Formula, Symmetry, Functional, Remark, "Energy of mixing ΔE_mix (reference states: Y5NiTe4 and Y5FeTe4, both in space group I4/m) [meV per atom]"
tetragonal NiFeY10Te8, P4/m, vdW-DF3-opt2, doubtful: the cell and its end members may not have kept one structure, 3.044